Task: estimate the r2SCAN result for an O atom (bonded to 3 Ga; 3.69 Å from the defect) at interstitial H (charge -1; as H on metal; nearest metals Zn at 1.6 Å, Ga at 1.8 Å, Ga at 2.7 Å, Ga at 2.8 Å and Ga at 2.8 Å) in non-crystalline Ga-Zn oxide of metal composition Ga:Zn = 5:1 (remark: not checked against measurements; a learned potential made the glass; usually not the lowest form at this charge; without the cell's charged background, about 0.2 eV higher per unit of positive charge; with the core hole its sign may differ).
Answer: initial-state O 1s binding-energy shift (relative to its element's mean in the defect-free film) -0.11 eV and initial-state O 1s binding-energy shift (relative to the same atom without the defect) -0.12 eV

Q: What does r2SCAN give for an O atom (bonded to 4 In; 3.77 Å from the defect) at an O vacancy with one H 2.8 Å away (charge -1; as H on metal; the missing O was bonded to 2 In and 1 Zn; the metals nearest to the vacant site are In at 1.8 Å, Zn at 1.9 Å, In at 2.5 Å, Zn at 2.7 Å and In at 3.6 Å) in non-crystalline In-Zn oxide of metal composition In:Zn = 5:1 (remark: not checked against measurements; a learned potential made the glass; it may ionize in a larger cell; metals trap two of the electrons, and in HSE06 such forms are almost never as stable as charge +1; without the cell's charged background, about 0.2 eV higher per unit of positive charge; with the core hole its sign may differ)?
A: The initial-state O 1s binding-energy shift (relative to its element's mean in the defect-free film) is 0.01 eV and the initial-state O 1s binding-energy shift (relative to the same atom without the defect) is 0.06 eV.

Q: What does r2SCAN give for an O atom (bonded to 2 Ga and 1 Zn; 3.85 Å from the defect) at interstitial H (charge -1; as H on metal; nearest metals Zn at 1.6 Å, Zn at 1.7 Å, Zn at 2.0 Å, Zn at 2.7 Å and Zn at 3.4 Å) in non-crystalline Ga-Zn oxide of metal composition Ga:Zn = 1:2 (remark: not checked against measurements; a learned potential made the glass; usually not the lowest form at this charge; without the cell's charged background, about 0.2 eV higher per unit of positive charge; with the core hole its sign may differ)?
A: The initial-state O 1s binding-energy shift (relative to its element's mean in the defect-free film) is 0.53 eV and the initial-state O 1s binding-energy shift (relative to the same atom without the defect) is 0.00 eV.

Task: estimate the r2SCAN result for an O atom (bonded to 2 In and 2 Ga; to 3 In and 2 Ga without the defect; 2.85 Å from the defect) at interstitial H (charge -1; as a hydroxyl; nearest metals Ga at 2.6 Å, In at 2.7 Å, In at 2.7 Å, In at 2.8 Å and Ga at 3.0 Å) in non-crystalline In-Ga oxide of metal composition In:Ga = 2:1 (remark: not checked against measurements; a learned potential made the glass; it may ionize in a larger cell; metals trap two of the electrons, and in HSE06 such forms are almost never as stable as charge +1; without the cell's charged background, about 0.2 eV higher per unit of positive charge; with the core hole its sign may differ).
Answer: initial-state O 1s binding-energy shift (relative to its element's mean in the defect-free film) 0.03 eV and initial-state O 1s binding-energy shift (relative to the same atom without the defect) -0.10 eV

Q: What does r2SCAN give for an O atom (bonded to 3 In and 1 Zn; 3.19 Å from the defect) at an O vacancy (charge 0; the missing O was bonded to 2 In and 1 Zn; nearest metals In at 1.7 Å, In at 1.9 Å, Zn at 2.0 Å, Zn at 2.9 Å and Ga at 3.6 Å) in amorphous In-Ga-Zn oxide (In:Ga:Zn = 2:1:2) (remark: not checked against measurements; a learned potential made the glass; with the core hole its sign may differ)?
A: The initial-state O 1s binding-energy shift (relative to its element's mean in the defect-free film) is -0.13 eV and the initial-state O 1s binding-energy shift (relative to the same atom without the defect) is -0.04 eV.

Task: estimate the r2SCAN result for an O atom (bonded to 1 In and 2 Zn; 3.86 Å from the defect) at an O vacancy with one H 2.3 Å away (charge +1; as H on metal; the missing O was bonded to 1 In, 1 Ga and 1 Zn; the metals nearest to the vacant site are In at 2.1 Å, Zn at 2.4 Å, Ga at 3.3 Å, In at 3.5 Å and Zn at 3.7 Å) in a-InGaZnO4 (low density, 5.24 g/cc) (remark: not checked against measurements; a learned potential made the glass; includes a lasting rearrangement of the glass; without the cell's charged background, about 0.2 eV higher per unit of positive charge; with the core hole its sign may differ).
Answer: initial-state O 1s binding-energy shift (relative to its element's mean in the defect-free film) -0.62 eV and initial-state O 1s binding-energy shift (relative to the same atom without the defect) -0.05 eV

Q: What does r2SCAN give for an O atom (bonded to 1 In and 2 Ga; to 2 In and 2 Ga without the defect; 2.60 Å from the defect) at an O vacancy holding two H (charge +2; as one H on metal and a hydroxyl; the missing O was bonded to 1 In, 2 Ga and 1 Zn; nearest metals Ga at 1.7 Å, Zn at 2.0 Å, In at 2.2 Å, Ga at 2.9 Å and In at 3.8 Å) in amorphous indium gallium zinc oxide with an atomic ratio of In:Ga:Zn = 2:1:1 (remark: not checked against measurements; a learned potential made the glass; without the cell's charged background, about 0.2 eV higher per unit of positive charge; with the core hole its sign may differ)?
A: The initial-state O 1s binding-energy shift (relative to its element's mean in the defect-free film) is 0.00 eV and the initial-state O 1s binding-energy shift (relative to the same atom without the defect) is -0.42 eV.

Q: What does r2SCAN give for an O atom (bonded to 3 In and 1 Zn; 3.90 Å from the defect) at interstitial H (charge -1; as H on metal; nearest metals In at 1.9 Å, In at 2.0 Å, Ga at 2.7 Å, In at 3.1 Å and Zn at 3.2 Å) in amorphous indium gallium zinc oxide with an atomic ratio of In:Ga:Zn = 2:3:1 (remark: not checked against measurements; a learned potential made the glass; usually not the lowest form at this charge; includes a lasting rearrangement of the glass; without the cell's charged background, about 0.2 eV higher per unit of positive charge; with the core hole its sign may differ)?
A: The initial-state O 1s binding-energy shift (relative to its element's mean in the defect-free film) is -0.20 eV and the initial-state O 1s binding-energy shift (relative to the same atom without the defect) is -0.30 eV.

Task: estimate the r2SCAN result for an O atom (bonded to 3 In and 1 Zn; 3.31 Å from the defect) at an O vacancy (charge 0; the missing O was bonded to 2 In, 1 Ga and 1 Zn; nearest metals In at 2.3 Å, In at 2.4 Å, Zn at 2.5 Å, Ga at 3.0 Å and Zn at 3.2 Å) in amorphous indium gallium zinc oxide with an atomic ratio of In:Ga:Zn = 2:1:3 (remark: not checked against measurements; a learned potential made the glass; with the core hole its sign may differ).
Answer: initial-state O 1s binding-energy shift (relative to its element's mean in the defect-free film) 0.56 eV and initial-state O 1s binding-energy shift (relative to the same atom without the defect) 0.19 eV

Task: estimate the r2SCAN result for an O atom (bonded to 1 In and 3 Zn; 2.98 Å from the defect) at an O vacancy holding one H (charge +1; as H on metal; the missing O was bonded to 2 In and 2 Zn; nearest metals Zn at 1.9 Å, In at 2.2 Å, In at 2.4 Å, Zn at 2.7 Å and Zn at 3.6 Å) in amorphous In-Zn oxide (In:Zn = 1:5) (remark: not checked against measurements; a learned potential made the glass; without the cell's charged background, about 0.2 eV higher per unit of positive charge; with the core hole its sign may differ).
Answer: initial-state O 1s binding-energy shift (relative to its element's mean in the defect-free film) 0.03 eV and initial-state O 1s binding-energy shift (relative to the same atom without the defect) 0.25 eV

Q: What does r2SCAN give for an O atom (bonded to 2 In and 1 Ga; to 3 In and 1 Ga without the defect; 3.41 Å from the defect) at an O vacancy holding one H (charge -1; as H on metal; the missing O was bonded to 4 In; nearest metals In at 2.2 Å, In at 2.3 Å, In at 2.5 Å, In at 2.6 Å and Ga at 3.5 Å) in amorphous In-Ga-Zn oxide (In:Ga:Zn = 3:1:1) (remark: not checked against measurements; a learned potential made the glass; it may ionize in a larger cell; metals trap two of the electrons, and in HSE06 such forms are almost never as stable as charge +1; without the cell's charged background, about 0.2 eV higher per unit of positive charge; with the core hole its sign may differ)?
A: The initial-state O 1s binding-energy shift (relative to its element's mean in the defect-free film) is 0.13 eV and the initial-state O 1s binding-energy shift (relative to the same atom without the defect) is -0.12 eV.

Q: What does r2SCAN give for an O atom (bonded to 3 Ga; 3.80 Å from the defect) at an O vacancy (charge 0; the missing O was bonded to 1 In and 3 Ga; nearest metals Ga at 1.5 Å, Ga at 2.0 Å, Ga at 2.4 Å, In at 2.5 Å and Ga at 3.2 Å) in amorphous indium gallium zinc oxide with an atomic ratio of In:Ga:Zn = 1:4:1 (remark: not checked against measurements; a learned potential made the glass; with the core hole its sign may differ)?
A: The initial-state O 1s binding-energy shift (relative to its element's mean in the defect-free film) is -0.14 eV and the initial-state O 1s binding-energy shift (relative to the same atom without the defect) is -0.01 eV.

Q: What does r2SCAN give for an O atom (bonded to 4 In; 3.72 Å from the defect) at an O vacancy (charge +2; the missing O was bonded to 3 In and 1 Zn; nearest metals Zn at 2.0 Å, In at 2.4 Å, In at 2.5 Å, In at 2.6 Å and In at 3.3 Å) in non-crystalline In-Zn oxide of metal composition In:Zn = 2:1 (remark: not checked against measurements; a learned potential made the glass; without the cell's charged background, about 0.2 eV higher per unit of positive charge; with the core hole its sign may differ)?
A: The initial-state O 1s binding-energy shift (relative to its element's mean in the defect-free film) is 0.19 eV and the initial-state O 1s binding-energy shift (relative to the same atom without the defect) is 0.06 eV.

Q: What does r2SCAN give for an O atom (bonded to 2 In and 2 Zn; 3.15 Å from the defect) at an O vacancy (charge 0; the missing O was bonded to 1 In and 3 Zn; nearest metals In at 1.9 Å, Zn at 2.0 Å, Zn at 2.3 Å, Zn at 2.4 Å and In at 2.9 Å) in non-crystalline In-Zn oxide of metal composition In:Zn = 1:1 (remark: not checked against measurements; a learned potential made the glass; it may ionize in a larger cell; with the core hole its sign may differ)?
A: The initial-state O 1s binding-energy shift (relative to its element's mean in the defect-free film) is -0.33 eV and the initial-state O 1s binding-energy shift (relative to the same atom without the defect) is -0.12 eV.

Q: What does r2SCAN give for an O atom (bonded to 4 Zn; 3.44 Å from the defect) at an O vacancy (charge +2; the missing O was bonded to 4 Zn; nearest metals Zn at 2.2 Å, Zn at 2.4 Å, Zn at 2.5 Å, Zn at 2.8 Å and Zn at 3.5 Å) in amorphous In-Zn oxide (In:Zn = 1:3) (remark: not checked against measurements; a learned potential made the glass; without the cell's charged background, about 0.2 eV higher per unit of positive charge; with the core hole its sign may differ)?
A: The initial-state O 1s binding-energy shift (relative to its element's mean in the defect-free film) is -0.36 eV and the initial-state O 1s binding-energy shift (relative to the same atom without the defect) is 0.00 eV.

Task: estimate the r2SCAN result for an O atom (bonded to 2 In and 1 Zn; 3.02 Å from the defect) at an O vacancy holding two H (charge +2; as one H on metal and a hydroxyl; the missing O was bonded to 2 In, 1 Ga and 1 Zn; nearest metals In at 2.2 Å, Zn at 2.2 Å, In at 2.3 Å, Ga at 2.3 Å and In at 3.4 Å) in amorphous indium gallium zinc oxide with an atomic ratio of In:Ga:Zn = 5:1:3 (remark: not checked against measurements; a learned potential made the glass; without the cell's charged background, about 0.2 eV higher per unit of positive charge; with the core hole its sign may differ).
Answer: initial-state O 1s binding-energy shift (relative to its element's mean in the defect-free film) -0.27 eV and initial-state O 1s binding-energy shift (relative to the same atom without the defect) 0.18 eV

Q: What does r2SCAN give for an O atom (bonded to 1 In, 1 Ga and 2 Zn; 2.68 Å from the defect) at an O vacancy with one H 2.3 Å away (charge -1; as H on metal; the missing O was bonded to 1 Ga and 3 Zn; the metals nearest to the vacant site are Ga at 1.5 Å, Zn at 1.7 Å, Zn at 1.7 Å, Zn at 2.6 Å and In at 3.4 Å) in amorphous indium gallium zinc oxide with an atomic ratio of In:Ga:Zn = 1:3:6 (remark: not checked against measurements; a learned potential made the glass; metals trap two of the electrons, and in HSE06 such forms are almost never as stable as charge +1; without the cell's charged background, about 0.2 eV higher per unit of positive charge; with the core hole its sign may differ)?
A: The initial-state O 1s binding-energy shift (relative to its element's mean in the defect-free film) is -0.17 eV and the initial-state O 1s binding-energy shift (relative to the same atom without the defect) is -0.16 eV.

Q: What does r2SCAN give for an O atom (bonded to 1 In and 2 Ga; 2.61 Å from the defect) at an O vacancy holding one H (charge -1; as H on metal; the missing O was bonded to 2 In and 2 Ga; nearest metals In at 1.8 Å, Ga at 2.0 Å, In at 2.1 Å, Ga at 2.5 Å and Ga at 3.7 Å) in amorphous In-Ga oxide (In:Ga = 1:2) (remark: not checked against measurements; a learned potential made the glass; metals trap two of the electrons, and in HSE06 such forms are almost never as stable as charge +1; without the cell's charged background, about 0.2 eV higher per unit of positive charge; with the core hole its sign may differ)?
A: The initial-state O 1s binding-energy shift (relative to its element's mean in the defect-free film) is 0.39 eV and the initial-state O 1s binding-energy shift (relative to the same atom without the defect) is 0.21 eV.

Task: estimate the r2SCAN result for an O atom (bonded to 1 In, 1 Ga and 2 Zn; 2.99 Å from the defect) at an O vacancy holding one H (charge -1; as H on metal; the missing O was bonded to 2 In and 2 Zn; nearest metals Zn at 1.9 Å, In at 2.1 Å, Zn at 2.7 Å, In at 3.0 Å and Ga at 3.2 Å) in amorphous indium gallium zinc oxide with an atomic ratio of In:Ga:Zn = 1:1:2 (remark: not checked against measurements; a learned potential made the glass; metals trap two of the electrons, and in HSE06 such forms are almost never as stable as charge +1; without the cell's charged background, about 0.2 eV higher per unit of positive charge; with the core hole its sign may differ).
Answer: initial-state O 1s binding-energy shift (relative to its element's mean in the defect-free film) 0.21 eV and initial-state O 1s binding-energy shift (relative to the same atom without the defect) 0.03 eV

Q: What does r2SCAN give for an O atom (bonded to 1 Ga and 3 Zn; 3.19 Å from the defect) at an O vacancy (charge +2; the missing O was bonded to 1 Ga and 3 Zn; nearest metals Ga at 2.1 Å, Zn at 2.7 Å, Zn at 2.8 Å, Zn at 2.9 Å and Ga at 3.2 Å) in non-crystalline Ga-Zn oxide of metal composition Ga:Zn = 1:1 (remark: not checked against measurements; a learned potential made the glass; includes a lasting rearrangement of the glass; without the cell's charged background, about 0.2 eV higher per unit of positive charge; with the core hole its sign may differ)?
A: The initial-state O 1s binding-energy shift (relative to its element's mean in the defect-free film) is 0.21 eV and the initial-state O 1s binding-energy shift (relative to the same atom without the defect) is 0.13 eV.

Task: estimate the r2SCAN result for an O atom (bonded to 2 Ga and 1 Zn; 3.06 Å from the defect) at interstitial H (charge -1; as H on metal; nearest metals Zn at 1.7 Å, Ga at 1.7 Å, Ga at 2.8 Å, Ga at 3.0 Å and Ga at 3.4 Å) in non-crystalline Ga-Zn oxide of metal composition Ga:Zn = 2:1 (remark: not checked against measurements; a learned potential made the glass; usually not the lowest form at this charge; without the cell's charged background, about 0.2 eV higher per unit of positive charge; with the core hole its sign may differ).
Answer: initial-state O 1s binding-energy shift (relative to its element's mean in the defect-free film) 0.06 eV and initial-state O 1s binding-energy shift (relative to the same atom without the defect) -0.09 eV

Task: estimate the r2SCAN result for an O atom (bonded to 1 In and 3 Zn; 2.65 Å from the defect) at interstitial H (charge -1; as a hydroxyl; nearest metals Zn at 2.3 Å, Zn at 2.4 Å, Zn at 2.5 Å, In at 2.9 Å and Zn at 2.9 Å) in amorphous In-Ga-Zn oxide (In:Ga:Zn = 5:1:6) (remark: not checked against measurements; a learned potential made the glass; it may ionize in a larger cell; metals trap two of the electrons, and in HSE06 such forms are almost never as stable as charge +1; includes a lasting rearrangement of the glass; without the cell's charged background, about 0.2 eV higher per unit of positive charge; with the core hole its sign may differ).
Answer: initial-state O 1s binding-energy shift (relative to its element's mean in the defect-free film) 0.03 eV and initial-state O 1s binding-energy shift (relative to the same atom without the defect) -0.10 eV

Task: estimate the r2SCAN result for an O atom (bonded to 2 In and 1 Ga; 2.85 Å from the defect) at an O vacancy with one H 3.2 Å away (charge -1; as H on metal; the missing O was bonded to 2 In, 1 Ga and 1 Zn; the metals nearest to the vacant site are Ga at 1.5 Å, In at 1.9 Å, In at 2.1 Å, Ga at 3.7 Å and In at 3.8 Å) in amorphous indium gallium zinc oxide with an atomic ratio of In:Ga:Zn = 4:1:1 (remark: not checked against measurements; a learned potential made the glass; it may ionize in a larger cell; metals trap two of the electrons, and in HSE06 such forms are almost never as stable as charge +1; includes a lasting rearrangement of the glass; without the cell's charged background, about 0.2 eV higher per unit of positive charge; with the core hole its sign may differ).
Answer: initial-state O 1s binding-energy shift (relative to its element's mean in the defect-free film) -0.29 eV and initial-state O 1s binding-energy shift (relative to the same atom without the defect) 0.07 eV

Task: estimate the r2SCAN result for an O atom (neighbours Ga at 1.88 Å (which has 4 O), Ga at 1.88 Å (4 O), Ga at 1.94 Å (4 O)) in non-crystalline In-Ga oxide of metal composition In:Ga = 1:5 (defect-free, melt-quenched sample 5) (remark: not checked against measurements; a learned potential made the glass).
Answer: initial-state O 1s binding-energy shift (relative to its element's mean in the defect-free film) 0.52 eV

Q: What does r2SCAN give for an O atom (bonded to 4 Zn; 2.58 Å from the defect) at interstitial H (charge -1; as H on metal; nearest metals Zn at 1.6 Å, Zn at 1.7 Å, Zn at 2.4 Å, Zn at 2.4 Å and Zn at 3.0 Å) in amorphous Ga-Zn oxide (Ga:Zn = 1:5) (remark: not checked against measurements; a learned potential made the glass; usually not the lowest form at this charge; without the cell's charged background, about 0.2 eV higher per unit of positive charge; with the core hole its sign may differ)?
A: The initial-state O 1s binding-energy shift (relative to its element's mean in the defect-free film) is -0.10 eV and the initial-state O 1s binding-energy shift (relative to the same atom without the defect) is -0.06 eV.

Task: estimate the r2SCAN result for an O atom (bonded to 2 In, 1 Ga and 1 Zn; 2.85 Å from the defect) at an O vacancy (charge +2; the missing O was bonded to 1 In, 1 Ga and 1 Zn; nearest metals In at 2.2 Å, Ga at 2.5 Å, Zn at 2.7 Å, Zn at 2.7 Å and In at 3.5 Å) in amorphous indium gallium zinc oxide with an atomic ratio of In:Ga:Zn = 3:2:1 (remark: not checked against measurements; a learned potential made the glass; without the cell's charged background, about 0.2 eV higher per unit of positive charge; with the core hole its sign may differ).
Answer: initial-state O 1s binding-energy shift (relative to its element's mean in the defect-free film) 0.38 eV and initial-state O 1s binding-energy shift (relative to the same atom without the defect) 0.26 eV

Q: What does r2SCAN give for an O atom (bonded to 3 Ga; 2.35 Å from the defect) at an O vacancy holding two H (charge 0; as two H on metals; the missing O was bonded to 2 In and 2 Ga; nearest metals Ga at 2.2 Å, Ga at 2.2 Å, In at 2.3 Å, In at 2.8 Å and In at 3.4 Å) in non-crystalline In-Ga oxide of metal composition In:Ga = 1:1 (remark: not checked against measurements; a learned potential made the glass; with the core hole its sign may differ)?
A: The initial-state O 1s binding-energy shift (relative to its element's mean in the defect-free film) is 0.32 eV and the initial-state O 1s binding-energy shift (relative to the same atom without the defect) is 0.16 eV.

Task: estimate the r2SCAN result for an O atom (bonded to 2 Ga and 2 Zn; 3.11 Å from the defect) at an O vacancy (charge 0; the missing O was bonded to 2 Ga and 1 Zn; nearest metals Ga at 1.5 Å, Ga at 1.6 Å, Zn at 1.9 Å, Ga at 3.5 Å and Zn at 3.5 Å) in amorphous In-Ga-Zn oxide (In:Ga:Zn = 1:3:2) (remark: not checked against measurements; a learned potential made the glass; with the core hole its sign may differ).
Answer: initial-state O 1s binding-energy shift (relative to its element's mean in the defect-free film) 0.37 eV and initial-state O 1s binding-energy shift (relative to the same atom without the defect) -0.09 eV

Task: estimate the r2SCAN result for an O atom (bonded to 3 Ga; 3.76 Å from the defect) at an O vacancy (charge 0; the missing O was bonded to 4 Ga; nearest metals Ga at 2.0 Å, Ga at 2.1 Å, Ga at 2.3 Å, Ga at 2.3 Å and Ga at 3.1 Å) in amorphous Ga2O3 (remark: not checked against measurements; a learned potential made the glass; with the core hole its sign may differ).
Answer: initial-state O 1s binding-energy shift (relative to its element's mean in the defect-free film) -0.03 eV and initial-state O 1s binding-energy shift (relative to the same atom without the defect) 0.45 eV

Q: What does r2SCAN give for an O atom (bonded to 2 In, 1 Ga and 1 Zn; 3.29 Å from the defect) at an O vacancy holding one H (charge +1; as H on metal; the missing O was bonded to 3 In and 1 Ga; nearest metals Ga at 1.8 Å, In at 2.2 Å, In at 2.5 Å, In at 2.8 Å and In at 3.6 Å) in amorphous indium gallium zinc oxide with an atomic ratio of In:Ga:Zn = 10:1:1 (remark: not checked against measurements; a learned potential made the glass; the structure isn't a minimum in HSE06; without the cell's charged background, about 0.2 eV higher per unit of positive charge; with the core hole its sign may differ)?
A: The initial-state O 1s binding-energy shift (relative to its element's mean in the defect-free film) is 0.45 eV and the initial-state O 1s binding-energy shift (relative to the same atom without the defect) is -0.14 eV.

Q: What does r2SCAN give for an O atom (bonded to 1 In, 1 Ga and 2 Zn; 3.47 Å from the defect) at an O vacancy with one H 4.2 Å away (charge -1; as H on metal; the missing O was bonded to 4 Zn; the metals nearest to the vacant site are Zn at 1.5 Å, Zn at 1.7 Å, In at 2.1 Å, Zn at 2.7 Å and Zn at 3.3 Å) in amorphous indium gallium zinc oxide with an atomic ratio of In:Ga:Zn = 1:1:4 (remark: not checked against measurements; a learned potential made the glass; it may ionize in a larger cell; metals trap two of the electrons, and in HSE06 such forms are almost never as stable as charge +1; without the cell's charged background, about 0.2 eV higher per unit of positive charge; with the core hole its sign may differ)?
A: The initial-state O 1s binding-energy shift (relative to its element's mean in the defect-free film) is 0.05 eV and the initial-state O 1s binding-energy shift (relative to the same atom without the defect) is -0.06 eV.

Task: estimate the r2SCAN result for an O atom (bonded to 2 In and 2 Zn; 3.89 Å from the defect) at interstitial H (charge -1; as H on metal; nearest metals Zn at 1.6 Å, Zn at 1.8 Å, Zn at 3.0 Å, Zn at 3.6 Å and Ga at 3.7 Å) in amorphous indium gallium zinc oxide with an atomic ratio of In:Ga:Zn = 3:1:2 (remark: not checked against measurements; a learned potential made the glass; usually not the lowest form at this charge; includes a lasting rearrangement of the glass; without the cell's charged background, about 0.2 eV higher per unit of positive charge; with the core hole its sign may differ).
Answer: initial-state O 1s binding-energy shift (relative to its element's mean in the defect-free film) 0.26 eV and initial-state O 1s binding-energy shift (relative to the same atom without the defect) -0.08 eV